[HISS] HfZrCS (112̄0) surface [R3m, rhombohedral], 8.4 Å slab: workfunction = 3.41 eV
[r2SCAN+rVV10] MoRuNi [P21/m], (010) surface, 6.3 Å film: workfunction = 4.93 eV
[r2SCAN0] Ba₄NiO₆ [R3̄c, rhombohedral], neutral oxygen vacancy (V_O), simulation box of 44 atoms: total spin magnetic moment of the cell = 2 μB, largest on-site spin moment = 1.081 μB
[PBEsol] Th₂NSbO [I4̄m2, tetragonal]: minimum optical phonon frequency ω_min at the Γ point (imaginary modes negative) = 83.41 cm^-1